Within transition-state theory on RPBE with r2SCAN+rVV10's prefactor, one Ag adatom at the A step of Os(0001), the step with a square microfacet (remark: the same calculation in r2SCAN+rVV10 missed its lab check on barriers) is found to have a rate per path of hopping on the terrace (25 °C) of 4.6e+10 s⁻¹.
Within r2SCAN, an O vacancy near the interface of SiO2 on the polar faces of GaN (3.0 Å into the amorphous SiO2 from interface 1, the Ga face, (0001), of GaN against SiO2, total charge 0, reaction: among the atoms of Si-Si + a free H atom, a step that breaks Ga-O and forms Si-H) (remark: one path at one site in one model; not checked against measurements) is found to have an energy of the final state relative to the neutral site alone and a free H atom of -1.87 eV.
a Si vacancy near the interface of SiO2 on relaxed Si0.25Ge0.75(001) (8.0 Å into the Si0.25Ge0.75 from interface 1, at a site bonded to 3 Ge + 1 Si) was studied in HSE06 (remark: one site in one model; includes a wider rearrangement of the stack; not converged with the cell's size; this method missed its lab check), where its transition level above valence band of Si0.25Ge0.75 (0/-1) equals 0.18 eV, its transition level below conduction band of Si0.25Ge0.75 (0/-1) equals 0.66 eV, its transition level above valence band of amorphous SiO2 (0/-1) equals 4.54 eV, its transition level below conduction band of amorphous SiO2 (0/-1) equals 2.93 eV, its transition level above valence band of Si0.25Ge0.75 (-1/-2) equals 0.37 eV and its transition level below conduction band of Si0.25Ge0.75 (-1/-2) equals 0.46 eV.
An ordered monolayer of the thiol C6H5F9S (R-SH → RS* + ½ H2, R = 1H,1H,2H,2H-perfluorohexyl) on unmodified platinum (111) (coverage 3.75 molecules nm⁻², 1 per surface cell) was studied in BEEF-vdW on rev-vdW-DF2 geometries (remark: this kind of calculation missed its lab check; such changes were mostly too negative), where its change in work function on coating equals -0.21 eV.
A Nb atom occupying a Mg lattice site (NbMg) in magnesia [Fm-3m] (charge 0, spin 3/2, about Oh symmetry, nucleus: Nb with 6 O at 2.21 Å, part of the defect and with the most spin) was studied in PBEsol on HSE06 geometries (remark: not checked against measurements), where its quadrupole coupling eQVzz/h of ⁹³Nb equals 0.00 MHz.
Within ωB97M-V/SMD//B3LYP-D4, the aqueous-phase oxidation of Si(OH)3-GeH3 (a model cluster for SiGe) with H2SO5 at the Si-Ge bond (3 more explicit waters, c(etchant) = 1 mol/L, etchant preassembled, oxidation in multiple steps) (remark: this method missed its lab check; ωB97M-V's barriers for Ge and SiGe are far above those from measured etch rates) is found to have a Gibbs energy barrier at 25 °C (largest rise from the reactants or any minimum reached first) of 84.2 kJ/mol and a log10 of the Eyring rate per bond in s⁻¹ (25 °C, 1 mol/L of preassociated etchant) of -2.0.
Within r2SCAN, an O atom (bonded to 3 Ga; 3.97 Å from the defect) at interstitial H (charge -1; as H on metal; nearest metals Ga at 1.5 Å, Zn at 2.0 Å, Ga at 3.0 Å, Ga at 3.3 Å and Ga at 3.3 Å) in Ga-Zn-O in the amorphous phase (Ga:Zn at. ratio 5:1) (remark: such values missed their lab check; a learned potential made the glass; usually not the lowest form at this charge; includes a lasting rearrangement of the glass) is found to have a quadrupole coupling C_Q of ¹⁷O of 5.39 MHz and a field-gradient asymmetry η of 0.15.
A free-standing (100) slab, 0.67 nm thick, of tantalum monocarbide [Fm-3m] (3-monolayer film, J ∥ [011], 300 K) was studied in PBEsol on rescaled r2SCAN geometries (remark: not checked against measurements), where its ballistic conductance per width (Fermi level shifted by -0.2 eV) equals 7.83 G₀/nm, its ballistic conductance per width (Fermi level shifted by -0.1 eV) equals 8.30 G₀/nm, its ballistic conductance per width (Fermi level shifted by +0.1 eV) equals 8.86 G₀/nm and its ballistic conductance per width (Fermi level shifted by +0.2 eV) equals 9.07 G₀/nm.
A C atom (in C2H6N; bonded to 3 H and N; one of 2 alike) of reacted Ti(NMe2)4 (split into C6H18N3Ti (on O and Zn) and C2H6N (on Ga)) on bare amorphous InGaZnO4 (coverage 0.86 per nm²) was studied in HSE06 ΔSCF on r2SCAN+rVV10 geometries (remark: not checked against measurements; one small patch, and a learned potential made the glass; other products may be lower), where its core-level C 1s binding-energy shift (relative to C bonded to 3 H and N in gaseous Ti(NMe2)4, a mean over 8 such atoms) equals 0.28 eV.
Within HISS, interstitial H near the interface of amorphous HfO2 on amorphous In3GaZn2O8 (6.3 Å into the amorphous In3GaZn2O8 from interface 1, bonded to 1 O at charge +1, bonded to 2 In at charge -1, Fermi level at the VBM of amorphous In3GaZn2O8, against H2 molecules) (remark: one site in one model; its depth differs with its charge; not checked against measurements) is found to have a formation energy (charge +1) of -3.52 eV.
hydrogen interstitial near the interface between orthorhombic HfO2(100) and amorphous SiO2 (depth 6.1 Å in o-HfO2 (from interface 2), 1 O neighbours at q = +1, 2 Hf neighbours at q = -1) was studied in HSE06 (remark: one site in one model; a metastable level; the H stays a proton, with its electrons on the stack's own atoms; this method missed its lab check), where its transition level above valence band of orthorhombic HfO2 (0/-1) equals 2.40 eV, its transition level below conduction band of orthorhombic HfO2 (0/-1) equals 3.63 eV, its transition level above valence band of amorphous SiO2 (0/-1) equals 2.79 eV and its transition level below conduction band of amorphous SiO2 (0/-1) equals 4.68 eV.
The recoil ejection of Zn from the surface of bare zinc-blende ZnS(110) (kick along the outward normal to the Zn atom, which has 3 Zn-S bonds to the surface and lies 0.56 Å below the highest atom, 1.22 nm² cell at 0 K) was studied in r2SCAN (remark: not checked against measurements), where its frozen-atom removal energy (to take neutral Zn far away with every atom frozen) equals 5.37 eV.
the gas-phase dissociation BH(tBu)2 → B(tBu)2 + H was studied in r2SCAN-D4//ωB97X-D3(BJ) (remark: not checked against measurements), where its bond dissociation energy at 0 K equals 4.17 eV.
A Rh atom occupying a Zr lattice site (RhZr) in monoclinic zirconium oxide (charge -2, spin 1/2, about C1 symmetry, nucleus: O with 3 Zr at 2.04 to 2.20 Å, 4.63 Å from the atom with the most spin) was studied in r2SCAN on HSE06 geometries (remark: this charge is never the stable one), where its net spin on the atom (in its Voronoi cell) equals 0.005 electrons.
The ligand transfer F* + AlCl(CH3)2 → Cl* + AlF(CH3)2, which hands Cl to a top Al atom (originally bonded to 5 F; already with 1 Cl in place of as many F) on alpha-AlF3 (01-12), 5-fold coordinated site (1.92 nm^2 surface supercell) was studied in rev-vdW-DF2//r2SCAN+rVV10 (remark: not checked against measurements; other bonds change too; the ligand ends on another atom), where its reaction energy (from the separated reactants to the separated products) equals 0.25 eV.
DB_N (back bonds to two Si) near the Si(110)/SiO2 interface (nitrided SiO2) (0.3 Å into the amorphous SiO2 from interface 2, total charge 0, reaction: N-H + H′2 → N-H′ + HH′) was studied in RPBE (remark: one path at one site in one model; the same calculation in HSE06 missed its lab check), where its forward barrier equals 3.21 eV, its reverse barrier equals 3.21 eV and its reaction energy (final less initial state) equals 0.00 eV.
Vacancy-assisted Ga migration in tantalum diboride [P6/mmm] (substitutional on the Ta site, paired with V_Ta) was studied in r2SCAN, where its Bader charge of Ga (in the lowest state) equals 0.71 e, its magnetic moment of Ga (in the lowest state) equals 0 μB, its relaxation volume (in the lowest state) equals -0.4 Å³ and its shortest Ga-B distance (in the lowest state) equals 2.00 Å.
Within r2SCAN, an O atom (bonded to 3 Ga; 2.45 Å from the defect) at an O vacancy with two H 4.0 and 5.8 Å away (charge +2; as one H on metal and a hydroxyl; the missing O was bonded to 3 Ga; the metals nearest to the vacant site are Ga at 2.1 Å, Ga at 2.2 Å, Ga at 2.6 Å, Ga at 2.8 Å and Ga at 3.0 Å) in In-Ga-O in the amorphous phase (In:Ga at. ratio 1:5) (remark: not checked against measurements; a learned potential made the glass; includes a lasting rearrangement of the glass; without the cell's charged background, about 0.2 eV higher per unit of positive charge; with the core hole its sign may differ) is found to have an initial-state O 1s binding-energy shift (relative to its element's mean in the defect-free film) of 0.40 eV and an initial-state O 1s binding-energy shift (relative to the same atom without the defect) of 0.08 eV.
Within r2SCAN ΔSCF, N on P's site next to S on P's site in zinc-blende GaP [F-43m] (charge +1, atom: N with 4 Ga at 2.02 to 2.08 Å, part of the defect) (remark: such values missed their lab check; one k-point can split like atoms by about 0.3 eV) is found to have a core-level N 1s binding-energy shift (relative to N on P's site at charge 0) of 0.35 eV, an initial-state part of the N 1s shift (relative to N on P's site at charge 0) of 0.35 eV and a final-state (screening) part of the N 1s shift (relative to N on P's site at charge 0) of 0.00 eV.
Within rev-vdW-DF2, SiH2Br2 adsorbed on Si-terminated Mo5Si3(110) (remark: this method missed its lab check on binding energies) is found to have a harmonic free energy of adsorption at 10 Pa (200 °C) of -0.23 eV, a harmonic free energy of adsorption at 10 Pa (300 °C) of 0.03 eV and a harmonic free energy of adsorption at 10 Pa (400 °C) of 0.29 eV.
Within r2SCAN, a Ga atom (bonded to 5 O; 3.93 Å from the defect) at an O vacancy holding one H (charge -1; as H on metal; the missing O was bonded to 2 In and 1 Ga; nearest metals Zn at 1.6 Å, Ga at 1.7 Å, In at 2.3 Å, In at 2.5 Å and In at 3.7 Å) in amorphous In-Ga-Zn-O (In:Ga:Zn = 1:2:1) (remark: not checked against measurements; a learned potential made the glass; metals trap two of the electrons, and in HSE06 such forms are almost never as stable as charge +1; without the cell's charged background, about 0.2 eV higher per unit of positive charge; with the core hole its sign may differ) is found to have an initial-state Ga 1s binding-energy shift (relative to its element's mean in the defect-free film) of 0.08 eV and an initial-state Ga 1s binding-energy shift (relative to the same atom without the defect) of 0.06 eV.
an extra Ti atom in organosilicate glass (SiCOH) with two methyl groups to three Si (mean over cells' lowest sites) was studied in DD-PBE0 on r2SCAN geometries (remark: not checked against measurements; the glass is a bond-switching model), where its transition level above valence band (+2/+1) equals 5.61 eV.
a shorted capacitor of wurtzite Al0.67Sc0.33N (0001) between Ru-ended RuAl(001) electrodes (8 cation planes thick, ordered alloy with zigzag chains of the rarer cation, CsCl-type RuAl strained to fit the film, abrupt single-domain model, polarized from bottom to top, with one N moved from the film's outermost layer into the electrode at the top interface, one per 83 Å², neutral cell) was studied in spin-polarized r2SCAN+rVV10 on geometries relaxed without spin (remark: not checked against measurements; the electrode is strained by up to 5.5%), where its energy to move that N into the electrode equals 3.12 eV.
Within r2SCAN, an extra Zr atom in hydrogenated amorphous silicon nitride (SiN:H) with 20% H (charge 0, mean over cells' lowest sites) (remark: the glass is a bond-switching model; the guest binds to a flaw of the glass in some cells) is found to have a Bader charge of Zr of 2.35 e and a net spin moment of 0.0 μB.